r2SCAN (VASP) predicts that interstitial sodium at a (0001) single Shockley-type stacking fault, (3,1) in Zhdanov notation, in carborundum [P6₃mc] (4H structure, stacking in Zhdanov notation toward the Si-polar face, net charge +1, ΔE = E(site) − E(most stable bulk site on the polar fault's lower-energy side)) (remark: not checked against measurements; uncertain by about 0.005 eV from the potential step across the fault) has a relative defect energy ΔE at a site neighbouring 4 C, 12.3 Å from the fault mid-plane on the anion-face side of 1.395 eV, a site energy at 12.3 Å from the fault center toward the cation face, next to 4 Si and 6 C of 1.783 eV, a relative energy of the site coordinated by 4 C, 12.9 Å from the fault centre towards the cation-terminated face of 1.403 eV and a site energy at 12.9 Å from the fault center toward the anion face, next to 4 Si and 6 C of 1.774 eV.